Computed values

With DFT-PBEsol, we obtain for alpha-beryllium chloride a m$_e$* of 0.66 m0.